formula; method; percent change in lattice parameter a per 1% change in volume; percentage b-axis strain at 1% volumetric strain; Δc/c (%) per 1% ΔV/V
CrVO4-type vanadium(III) orthophosphate; r2SCAN+U; 0.05; 0.42; 0.52